Calculated properties

Formula	Symmetry	Functional	Surface energy [J/m²]
Cr5Si3(10-11) slab	#193	PBEsol	2.73